Computed values

With SevenNet-0 (machine-learned potential), we obtain for InGaAlAs₃ in #156 (applied [0001]–[112̄0] shear of +5.4%) a strain energy of 4.473 meV/atom and a shear stress σs of 1.076 GPa.
Calculations on NiAs-type manganese monoselenide (uniaxially strained by +1% along [11̄00]) with PET-OMat-S (machine-learned potential) yield a strain energy of 0.427 meV/atom and a uniaxial tensile stress (negative in compression) of 0.696 GPa.
With PBEsol, we obtain for Na3As-type trisodium antimonide ((112̄0)-plane biaxial strain: +2.4%, cell clamped out of plane) a strain energy of 3.276 meV/atom and an average in-plane stress (tensile positive) of 1.087 GPa.
With PET-OMat-S (machine-learned potential), we obtain for GeSi₂N₄ in #6 (-2% equibiaxial strain in (100)) a strain energy of 11.92 meV/atom and an average in-plane stress (tensile positive) of -8.613 GPa.